Simulation summary

formula & space group & case & functional & result \\
\hline
Sn4C3Ge & P3m1 & - & LDA & density of states within about 0.2 eV of the Fermi level 0.243 states/eV per atom \\
ordered W$_{0.5}$Mo$_{0.5}$O$_3$ & Amm2 & under +1.12% shear between [010] and [001] & HSE06 & calculated smallest direct gap 2.719 eV \\